Computed values

- gaseous AlMe, name: methylaluminium: binary-encounter-Bethe (BEB) theory on Hartree-Fock orbitals with an ωB97M-V threshold (remark: not checked against measurements) electron-impact ionization rate coefficient (Maxwellian electrons, kT = 2 eV) 8.6e-16 m³/s, electron-impact ionization rate coefficient (Maxwellian electrons, kT = 3 eV) 4.4e-15 m³/s, electron-impact ionization rate coefficient (Maxwellian electrons, kT = 5 eV) 1.9e-14 m³/s, electron-impact ionization rate coefficient (Maxwellian electrons, kT = 10 eV) 7.1e-14 m³/s
- gaseous Mo(O)Me, name: methyloxomolybdenum: binary-encounter-Bethe (BEB) theory on Hartree-Fock orbitals with an ωB97M-V threshold (remark: not checked against measurements; Hartree-Fock's electronic state may differ from DFT's) electron-impact ionization rate coefficient (Maxwellian electrons, kT = 2 eV) 4.1e-16 m³/s, electron-impact ionization rate coefficient (Maxwellian electrons, kT = 3 eV) 2.6e-15 m³/s, electron-impact ionization rate coefficient (Maxwellian electrons, kT = 5 eV) 1.4e-14 m³/s, electron-impact ionization rate coefficient (Maxwellian electrons, kT = 10 eV) 6.7e-14 m³/s
- gaseous V(OMe)4, name: tetramethoxovanadium: binary-encounter-Bethe (BEB) theory on Hartree-Fock orbitals with an ωB97M-V threshold (remark: not checked against measurements; Hartree-Fock's electronic state may differ from DFT's) electron-impact ionization rate coefficient (Maxwellian electrons, kT = 2 eV) 4.9e-16 m³/s, electron-impact ionization rate coefficient (Maxwellian electrons, kT = 3 eV) 3.4e-15 m³/s, electron-impact ionization rate coefficient (Maxwellian electrons, kT = 5 eV) 2.2e-14 m³/s, electron-impact ionization rate coefficient (Maxwellian electrons, kT = 10 eV) 1.2e-13 m³/s
- gaseous ZrMeF, name: fluoro(methyl)zirconium: binary-encounter-Bethe (BEB) theory on Hartree-Fock orbitals with an ωB97M-V threshold (remark: not checked against measurements; Hartree-Fock's electronic state may differ from DFT's; a ground state's spin is unsure) electron-impact ionization rate coefficient (Maxwellian electrons, kT = 2 eV) 1e-15 m³/s, electron-impact ionization rate coefficient (Maxwellian electrons, kT = 3 eV) 4.8e-15 m³/s, electron-impact ionization rate coefficient (Maxwellian electrons, kT = 5 eV) 2e-14 m³/s, electron-impact ionization rate coefficient (Maxwellian electrons, kT = 10 eV) 7.8e-14 m³/s
- gaseous WCl2Br, name: bromodichlorotungsten: binary-encounter-Bethe (BEB) theory on Hartree-Fock orbitals with an ωB97M-V threshold (remark: not checked against measurements; Hartree-Fock's electronic state may differ from DFT's) electron-impact ionization rate coefficient (Maxwellian electrons, kT = 2 eV) 3.5e-16 m³/s, electron-impact ionization rate coefficient (Maxwellian electrons, kT = 3 eV) 2.9e-15 m³/s, electron-impact ionization rate coefficient (Maxwellian electrons, kT = 5 eV) 2e-14 m³/s, electron-impact ionization rate coefficient (Maxwellian electrons, kT = 10 eV) 1e-13 m³/s
- gaseous InFCl2, name: dichlorofluoroindium: binary-encounter-Bethe (BEB) theory on Hartree-Fock orbitals with an ωB97M-V threshold (remark: not checked against measurements) electron-impact ionization rate coefficient (Maxwellian electrons, kT = 2 eV) 9.8e-17 m³/s, electron-impact ionization rate coefficient (Maxwellian electrons, kT = 3 eV) 1.2e-15 m³/s, electron-impact ionization rate coefficient (Maxwellian electrons, kT = 5 eV) 9.8e-15 m³/s, electron-impact ionization rate coefficient (Maxwellian electrons, kT = 10 eV) 5.9e-14 m³/s
- gaseous GeH2Et, name: ethyldihydridogermanium: binary-encounter-Bethe (BEB) theory on Hartree-Fock orbitals with an ωB97M-V threshold (remark: not checked against measurements) electron-impact ionization rate coefficient (Maxwellian electrons, kT = 2 eV) 4.6e-16 m³/s, electron-impact ionization rate coefficient (Maxwellian electrons, kT = 3 eV) 2.9e-15 m³/s, electron-impact ionization rate coefficient (Maxwellian electrons, kT = 5 eV) 1.6e-14 m³/s, electron-impact ionization rate coefficient (Maxwellian electrons, kT = 10 eV) 7.7e-14 m³/s
- gaseous VCl2, name: vanadium dichloride: binary-encounter-Bethe (BEB) theory on Hartree-Fock orbitals with an ωB97M-V threshold (remark: not checked against measurements; Hartree-Fock's electronic state may differ from DFT's) electron-impact ionization rate coefficient (Maxwellian electrons, kT = 2 eV) 1.9e-16 m³/s, electron-impact ionization rate coefficient (Maxwellian electrons, kT = 3 eV) 1.8e-15 m³/s, electron-impact ionization rate coefficient (Maxwellian electrons, kT = 5 eV) 1.3e-14 m³/s, electron-impact ionization rate coefficient (Maxwellian electrons, kT = 10 eV) 6.8e-14 m³/s
- gaseous YCl2I, name: dichloroiodoyttrium: binary-encounter-Bethe (BEB) theory on Hartree-Fock orbitals with an ωB97M-V threshold (remark: not checked against measurements; Hartree-Fock's electronic state may differ from DFT's) electron-impact ionization rate coefficient (Maxwellian electrons, kT = 2 eV) 4.9e-16 m³/s, electron-impact ionization rate coefficient (Maxwellian electrons, kT = 3 eV) 4.1e-15 m³/s, electron-impact ionization rate coefficient (Maxwellian electrons, kT = 5 eV) 2.6e-14 m³/s, electron-impact ionization rate coefficient (Maxwellian electrons, kT = 10 eV) 1.2e-13 m³/s
- gaseous Ir(CO)4, name: tetracarbonyliridium: binary-encounter-Bethe (BEB) theory on Hartree-Fock orbitals with an ωB97M-V threshold (remark: not checked against measurements; Hartree-Fock's electronic state may differ from DFT's) electron-impact ionization rate coefficient (Maxwellian electrons, kT = 2 eV) 5.1e-16 m³/s, electron-impact ionization rate coefficient (Maxwellian electrons, kT = 3 eV) 3e-15 m³/s, electron-impact ionization rate coefficient (Maxwellian electrons, kT = 5 eV) 1.7e-14 m³/s, electron-impact ionization rate coefficient (Maxwellian electrons, kT = 10 eV) 8.7e-14 m³/s
- gaseous V(iPr)Cl3, name: trichloro(isopropyl)vanadium: binary-encounter-Bethe (BEB) theory on Hartree-Fock orbitals with an ωB97M-V threshold (remark: not checked against measurements; Hartree-Fock's electronic state may differ from DFT's) electron-impact ionization rate coefficient (Maxwellian electrons, kT = 2 eV) 5.6e-16 m³/s, electron-impact ionization rate coefficient (Maxwellian electrons, kT = 3 eV) 4.2e-15 m³/s, electron-impact ionization rate coefficient (Maxwellian electrons, kT = 5 eV) 2.7e-14 m³/s, electron-impact ionization rate coefficient (Maxwellian electrons, kT = 10 eV) 1.4e-13 m³/s
- gaseous ZrHCl3, name: trichlorohydridozirconium: binary-encounter-Bethe (BEB) theory on Hartree-Fock orbitals with an ωB97M-V threshold (remark: not checked against measurements; Hartree-Fock's electronic state may differ from DFT's) electron-impact ionization rate coefficient (Maxwellian electrons, kT = 2 eV) 1.6e-16 m³/s, electron-impact ionization rate coefficient (Maxwellian electrons, kT = 3 eV) 1.9e-15 m³/s, electron-impact ionization rate coefficient (Maxwellian electrons, kT = 5 eV) 1.5e-14 m³/s, electron-impact ionization rate coefficient (Maxwellian electrons, kT = 10 eV) 8.7e-14 m³/s
- gaseous SnH(OMe)3, name: hydridotrimethoxotin: binary-encounter-Bethe (BEB) theory on Hartree-Fock orbitals with an ωB97M-V threshold (remark: not checked against measurements) electron-impact ionization rate coefficient (Maxwellian electrons, kT = 2 eV) 2.1e-16 m³/s, electron-impact ionization rate coefficient (Maxwellian electrons, kT = 3 eV) 2e-15 m³/s, electron-impact ionization rate coefficient (Maxwellian electrons, kT = 5 eV) 1.6e-14 m³/s, electron-impact ionization rate coefficient (Maxwellian electrons, kT = 10 eV) 9.5e-14 m³/s
- gaseous InMe2(NSi2H6), name: (disilylamido)dimethylindium: binary-encounter-Bethe (BEB) theory on Hartree-Fock orbitals with an ωB97M-V threshold (remark: not checked against measurements) electron-impact ionization rate coefficient (Maxwellian electrons, kT = 2 eV) 5e-16 m³/s, electron-impact ionization rate coefficient (Maxwellian electrons, kT = 3 eV) 4.1e-15 m³/s, electron-impact ionization rate coefficient (Maxwellian electrons, kT = 5 eV) 2.7e-14 m³/s, electron-impact ionization rate coefficient (Maxwellian electrons, kT = 10 eV) 1.4e-13 m³/s
- gaseous La(SH), name: (sulfanyl)lanthanum: binary-encounter-Bethe (BEB) theory on Hartree-Fock orbitals with an ωB97M-V threshold (remark: not checked against measurements; its ionization threshold is unsure; Hartree-Fock's electronic state may differ from DFT's; spin-contaminated) electron-impact ionization rate coefficient (Maxwellian electrons, kT = 2 eV) 4.8e-15 m³/s, electron-impact ionization rate coefficient (Maxwellian electrons, kT = 3 eV) 1.7e-14 m³/s, electron-impact ionization rate coefficient (Maxwellian electrons, kT = 5 eV) 5.5e-14 m³/s, electron-impact ionization rate coefficient (Maxwellian electrons, kT = 10 eV) 1.6e-13 m³/s
- gaseous hfac, name: the neutral radical of the hexafluoroacetylacetonato ligand: binary-encounter-Bethe (BEB) theory on Hartree-Fock orbitals with an ωB97M-V threshold (remark: not checked against measurements) electron-impact ionization rate coefficient (Maxwellian electrons, kT = 2 eV) 5.4e-17 m³/s, electron-impact ionization rate coefficient (Maxwellian electrons, kT = 3 eV) 6.6e-16 m³/s, electron-impact ionization rate coefficient (Maxwellian electrons, kT = 5 eV) 6.7e-15 m³/s, electron-impact ionization rate coefficient (Maxwellian electrons, kT = 10 eV) 5.4e-14 m³/s